Calculated properties

bare Ru(0001) surface, methanesulfonic acid adsorbed, in-plane cell area 1.01 nm²
functional: RPBE//r2SCAN+rVV10
remark: not checked against measurements; a lower, reacted state exists
adsorption energy for molecular (undissociated) adsorption, negative if favourable: 0.19 eV

the transition state of the gas-phase ligand exchange TiI4 + Al(C2H5)3 → Ti(C2H5)I3 + Al(C2H5)2I, singlet path, step 1 of 2
functional: ωB97X-D3(BJ)
unsigned imaginary frequency νi: 54 cm^-1
q_Hirshfeld (first reactant fragment): 0.23 e